DFT results

InF3 (R-3c) / GGA-PBEsol / Hill-averaged shear modulus G_H 20.26 GPa / polycrystalline Young's modulus (Hill) 43.94 GPa / C11 37.63 GPa / C12 -9.50 GPa / C13 19.44 GPa / C33 63.10 GPa
calcium strontium hafnium oxide (CaSrHf₂O₆) (Pmm2) / MACE-MPA-0 (machine-learned potential) / Hill-averaged shear modulus G_H 57.51 GPa / polycrystalline Young's modulus (Hill) 151.5 GPa / Poisson's ratio (Hill) 0.317 / longitudinal acoustic velocity (polycrystalline average) 5.620 km/s / aggregate shear-wave velocity V_S 2.909 km/s / Θ_D (elastic) 400.5 K
Pd-Pt-Ni compound PdPtNi₂ (Pmm2) / EAM (force field) / Hill-averaged shear modulus G_H 37.29 GPa / polycrystalline Young's modulus (Hill) 104.8 GPa / Poisson's ratio (Hill) 0.405 / longitudinal acoustic velocity (polycrystalline average) 4.136 km/s / aggregate shear-wave velocity V_S 1.653 km/s / Θ_D (elastic) 238.7 K
ordered GaP₀.₅Sb₀.₅ (P4̄m2), constrained to the In₂PSb lattice / SevenNet-l3i5 (machine-learned potential) / Hill-averaged shear modulus G_H 20.98 GPa / polycrystalline Young's modulus (Hill) 36.90 GPa / C11 38.90 GPa / C12 -4.55 GPa / C13 -2.29 GPa / C33 30.02 GPa
cadmium iron selenide (CdFeSe₂) (Cm) / SevenNet-0 (machine-learned potential) (remark: doubtful) / Hill-averaged shear modulus G_H 8.38 GPa / polycrystalline Young's modulus (Hill) 23.36 GPa / Poisson's ratio (Hill) 0.394 / longitudinal acoustic velocity (polycrystalline average) 3.038 km/s / aggregate shear-wave velocity V_S 1.272 km/s / Θ_D (elastic) 144.3 K
Mo₄S₂SeTe₅ (P3m1) / rev-vdW-DF2 (remark: doubtful) / Hill-averaged shear modulus G_H 28.68 GPa / polycrystalline Young's modulus (Hill) 70.87 GPa / C11 144.2 GPa / C12 37.66 GPa / C13 12.83 GPa / C33 49.43 GPa
Y2Sc2GaN5 (R3m) / PET-OMAD-S (machine-learned potential) / Hill-averaged shear modulus G_H 92.85 GPa / polycrystalline Young's modulus (Hill) 238.7 GPa / C11 338.6 GPa / C12 129.7 GPa / C13 90.17 GPa / C33 369.2 GPa
strontium gallium phosphide (SrGa₂P₂) (P6₃/mmc), constrained to the CaGa₂P₂ lattice / GGA-PBE / Hill-averaged shear modulus G_H 47.71 GPa / polycrystalline Young's modulus (Hill) 118.9 GPa / C11 142.4 GPa / C12 47.53 GPa / C13 45.51 GPa / C33 139.6 GPa